Computed values

Formula	Symmetry	System	Theory	Remark	Surface energy σ [J/m^2]
orthorhombic La₆Cu₅Sb₈(210) slab	P222₁	-	r²SCAN	-	0.91
AgTe3	Im-3m	(310) surface	r²SCAN+rVV10	perhaps lowered by a distortion	0.39
triclinic NaSr₃SiS₃(001) slab	P1̄	-	r²SCAN	may be polar	0.58
orthorhombic YInO₃(100) slab	Pnma	-	r²SCAN	-	1.38
tetragonal RhCuZn₂Sb₂(110) slab	I4̄2d	-	r²SCAN+rVV10	-	1.13
triclinic Ag₂₃PbHgO₄(PO₄)₇(001) slab	P1	-	r²SCAN	may be polar	0.47
tetragonal Mn₂Ni₄GaSn(100) slab	P4/mmm	-	r²SCAN	-	1.61
orthorhombic AlSi₄C₄N(010) slab	Pmn2₁	-	r²SCAN	-	2.34